Computed values

CaTiN2 (Pmmn), holes; r²SCAN with spin–orbit coupling (remark: The undoped crystal's own electrons and holes change the coefficient by 10 μV/K or more up to 10¹⁸ per cm³ at 900 K, and the second set's often at heavier doping and lower temperature too. Those values hang on the gap, and on giving electrons and holes the same relaxation time. r2SCAN usually makes a gap too narrow. HSE06 gives these bands a gap of 1.84 eV); thermopower at 300 K for a doping level of 1e+18 cm⁻³ 459 uV/K; thermopower at 300 K for a doping level of 1e+19 cm⁻³ 270 uV/K; thermopower at 300 K for a doping level of 1e+20 cm⁻³ 133 uV/K; thermopower at 300 K for a doping level of 1e+21 cm⁻³ 40 uV/K
CF-type monocalcium aluminate, electrons as charge carriers; HSE06 with spin–orbit coupling; thermopower at 300 K for a doping level of 1e+18 cm⁻³ -492 uV/K; thermopower at 300 K for a doping level of 1e+19 cm⁻³ -296 uV/K; thermopower at 300 K for a doping level of 1e+20 cm⁻³ -123 uV/K; thermopower at 300 K for a doping level of 1e+21 cm⁻³ -32 uV/K